First-principles data

We ran ωB97X-D3(BJ) on the complex of NbH3Cl2 with AlH2Cl formed when NbH2Cl3 and AlH3 exchange ligands in the gas phase (singlet) and found that its Nb-Cl distance (bond that the reaction breaks) is 2.75 Å, its Nb-Cl Mayer bond order (bond that the reaction breaks) is 0.33, its Al-H distance (bond that the reaction breaks) is 3.29 Å, its Al-H Mayer bond order (bond that the reaction breaks) is 0.00, its Nb-H distance (bond that the reaction forms) is 1.72 Å and its Nb-H Mayer bond order (bond that the reaction forms) is 0.95.